Computed values

With GGA-PBEsol, we obtain for HfMo₂O₈Ti (space group P2/m) a mean density of states in a window of roughly ±0.4 eV centred on E_F of 0.447 states/eV per atom, a spin polarization around the Fermi energy of 73.19 % and a max. atomic spin moment m_s of 1.552 Bohr magnetons.
Calculations on F₆InNi (space group R3̄) (spins ferromagnetic) with GGA-PBEsol yield a calculated E_g of 0.00 eV.
Calculations on HfMo₂N₅Ti₂ (space group R3m) with SevenNet-l3i5 (machine-learned potential) yield a lowest zone-centre optic mode frequency (negative when imaginary) of 43.21 cm-1.
With rVV10, we obtain for Ge₂H₆O₂Te (space group Cmcm) an enthalpy of formation of 0.00 eV/atom.
Calculations on Br₆Cu₂Mo (space group R3̄) with PBEsol+DMFT yield a maximum PM-phase persistent d-shell moment of 2.125 Bohr magnetons and a largest instantaneous d-shell magnetic moment of 2.602 Bohr magnetons.
Calculations on N₄Nb₂TaV (space group Pmm2) (+3% biaxial strain in the (001) plane) with DFT-LDA yield a calculated E_g of 0.00 eV.
Calculations on Sn₂Te₆Zr (space group P3̄m1) with r²SCAN+D3(BJ) (remark: doubtful: two programs disagree under rev-vdW-DF2) yield a mean density of states in a window of roughly ±0.2 eV centred on E_F of 0.274 states/eV per atom.
With r2SCAN meta-GGA, we obtain for AuMn₃N (space group P4̄m2) a mean density of states in a window of roughly ±0.4 eV centred on E_F of 0.412 states/eV per atom and a max. atomic spin moment m_s of 3.816 Bohr magnetons.